Simulation summary

| Crystal | Case | Functional | Remark | Result |
|---|---|---|---|---|
| SiO2 on Si0.75Ge0.25(001) coherently strained to Si | Si dangling bond (backed by two Si and one Ge, a centre of the Pb family) near the interface, 0.9 Å into the Si0.75Ge0.25 from interface 1, total charge 0, reaction: Si• + NH3 → Si-NH2 + H | LC-ωPBE | one path at one site in one model; the bonds that change differ from those named; the released atom ends up bonded, not free; may include a change elsewhere in the stack; the products have a lower arrangement; not checked against measurements | reverse reaction barrier 0.81 eV |
| bare Cu(111) slab | N,N-dimethylaniline adsorbed, 0.88 nm² cell | r²SCAN+rVV10 | - | shortest distance from the molecule's C to the surface's Cu 2.59 Å; adsorbate net charge from Bader analysis 0.01 e |
| the gas-phase dissociation Sn(tBu)⁺ → Sn + tBu⁺ | - | ωB97M-V//ωB97X-D3(BJ) | not checked against measurements; an atom's spin-orbit lowering may be too small | ΔE_diss(0 K) 1.89 eV |
| gaseous IrI | name: iridium monoiodide | CCSD(T)//ωB97X-D3(BJ) | not checked against measurements; includes a large, rough spin-orbit shift; the ion may have a lower form | adiabatic IP 8.49 eV |